Calculated properties

MgBeZn4S6 (#8), +2% uniaxial strain along [100], other dimensions held by G0W0+BSE → refractive index at 589 nm with excitons 2.412
ilmenite-type MgGeO3 (#148), -1% uniaxial strain along [1-100] by HSE06+BSE → refractive index at 589 nm with excitons 1.896; vs experimental value: unstrained MgGeO3 (phase not stated): refractive index 1.759 (at 589 nm, greatest principal value)
CdMg7S6Se2 (P3m1), +3% biaxial strain in the (0001) plane by HSE06+BSE → refractive index at 589 nm with excitons 2.303
SrCaY4O8 (F-43m), -1.6% biaxial strain in the (001) plane by HSE06+BSE → refractive index at 589 nm with excitons 1.987
AgAlS2 (#84) by HSE06+BSE → refractive index at 589 nm with excitons 2.168; vs experimental value: AgAlS2 (chalcopyrite, I-42d): refractive index 2.3
CaSe (#194) by G0W0+BSE → refractive index at 589 nm with excitons 2.399; vs experimental value: CaSe (B1, Fm-3m): refractive index 2.274 (at 589 nm)
Pb2Zr3O8 (#12) by HSE06+BSE → refractive index at 589 nm with excitons 2.340
YCO (C2/m) by HSE06+BSE → refractive index at 589 nm with excitons 2.272
fluorite-type SiO2 (Fm-3m) by HSE06+BSE → refractive index at 589 nm with excitons 1.997; vs experimental value: SiO2 (cristobalite): refractive index 1.487 (at 589 nm)
Ca2H3Br (#164), +0.8% uniaxial strain along [0001] by HSE06+BSE → refractive index at 589 nm with excitons 2.407
Ga2Si2O7 (#12) by HSE06+BSE → refractive index at 589 nm with excitons 1.859
AlGaS2Se (#36), +1.6% biaxial strain in the (010) plane by HSE06+BSE → refractive index at 589 nm with excitons 2.710
In2Si2O7 (C2/m) by HSE06+BSE → refractive index at 589 nm with excitons 1.863
kyanite (Al2SiO5), -1.5% uniaxial strain along [010] by G0W0+BSE → refractive index at 589 nm with excitons 1.694; vs experimental value: unstrained Al2SiO5 (kyanite, P-1): refractive index 1.72 (natural mineral)
SrMgYTaO6 (#216) by HSE06+BSE → refractive index at 589 nm with excitons 2.261
akimotoite (MgSiO3) (#148) by HSE06+BSE → refractive index at 589 nm with excitons 1.790; vs experimental value: MgSiO3 (clinoenstatite): refractive index 1.66 (at 589 nm, single value)
PbZrO3 (#38), +3% shear strain between [100] and [010] by G0W0+BSE → refractive index at 589 nm with excitons 2.550; vs experimental value: unstrained PbZrO3 (Pbam): refractive index 2.2 (at 589 nm, greatest principal value)
ordered HfSi0.5Ge0.5O4 (#51) by HSE06+BSE → refractive index at 589 nm with excitons 2.021
MgAl2GeO6 (#164), -2.4% biaxial strain in the (0001) plane, other dimensions held by G0W0+BSE → refractive index at 589 nm with excitons 1.690
PbSrTi2O6 (#121), at 4 GPa by G0W0+BSE → refractive index at 589 nm with excitons 2.577; vs experimental value: Pb0.5Sr0.5TiO3 (alloy): refractive index 2.27 (film, at 532 nm)
Sc2In2Al3N7 (#8), -2.4% uniaxial strain along [010] by HSE06+BSE → refractive index at 589 nm with excitons 2.698
SbGaO3 (#160) by HSE06+BSE → refractive index at 589 nm with excitons 2.314
AlB2N3 (#176) by G0W0+BSE → refractive index at 589 nm with excitons 2.143
MgAl2O4 (Cmcm), +3.6% biaxial strain in the (001) plane by HSE06+BSE → refractive index at 589 nm with excitons 1.831; vs experimental value: unstrained MgAl2O4 (spinel, Fd-3m): refractive index 1.72 (visible light)